compound  system  method  remark  result
cubic ZnS (F-43m) containing 4.0×10²⁰ cm⁻³ substitutional I on S sites (1.56% site fraction)  periodic array of neutral dopants, at the undoped r2SCAN lattice, no spin-orbit coupling  LAK on r2SCAN geometries  not checked against measurements  Fermi level above the conduction band edge (undoped host with as many electrons in jellium) 0.680 eV
Cl:CdSe in the wurtzite (P6₃mc) structure at [Cl] = 2.4×10²⁰ cm⁻³, i.e. 1.39% of the Se sites  periodic array of neutral dopants, at the undoped r2SCAN+rVV10 lattice, no spin-orbit coupling  TASK on r2SCAN geometries  not checked against measurements  Fermi level above the conduction band edge 0.674 eV
cubic SrTiO3 (Pm-3m) containing 6.2×10²⁰ cm⁻³ substitutional Y on Sr sites (3.7% site fraction)  periodic array of neutral dopants, at the undoped r2SCAN lattice, no spin-orbit coupling  LAK on r2SCAN geometries  not checked against measurements; forms that distort the whole host were lower  Fermi level above the conduction band edge 0.108 eV
BP (F-43m) with Te on 1.56% of the P sites (6.7×10²⁰ cm⁻³)  periodic array of neutral dopants, at the undoped r2SCAN lattice, no spin-orbit coupling  HSE06 on r2SCAN geometries  not checked against measurements  Fermi level above the conduction band edge (undoped host with as many electrons in jellium) 0.201 eV
InSb (space group F-43m) doped with 4.5×10²⁰ cm⁻³ Te occupying 3.12% of the Sb sublattice  periodic array of neutral dopants, at the undoped r2SCAN+rVV10 lattice, no spin-orbit coupling  LAK on r2SCAN geometries  not checked against measurements  Fermi level above the conduction band edge (undoped host with as many electrons in rigid bands) 0.861 eV; density of states at the Fermi level (undoped host with as many electrons in rigid bands) 2.7e+21 per eV per cm³
BAs (space group F-43m) doped with 5.7×10²⁰ cm⁻³ Sn occupying 1.56% of the B sublattice  periodic array of neutral dopants, at the undoped r2SCAN lattice, no spin-orbit coupling  r2SCAN  not checked against measurements  Fermi level above the conduction band edge (undoped host with as many electrons in rigid bands) 0.199 eV; density of states at the Fermi level (undoped host with as many electrons in rigid bands) 4.6e+21 per eV per cm³
cubic BN (F-43m) with Sn at 6.25% of the B positions and a dopant density of 5.3 × 10²¹ /cm³  periodic array of neutral dopants, at the undoped r2SCAN lattice, no spin-orbit coupling  TASK on r2SCAN geometries  not checked against measurements  Fermi level above the conduction band edge (undoped host with as many electrons in jellium) 1.211 eV
MgZnO2 (Pmc21) with 6.25% of the Mg sites occupied by Nb (1.3×10²¹ cm⁻³)  ordered alloy, periodic array of neutral dopants, at the undoped r2SCAN lattice, no spin-orbit coupling  TASK on r2SCAN geometries  not checked against measurements  Fermi level above the conduction band edge (undoped host with as many electrons in jellium) 1.032 eV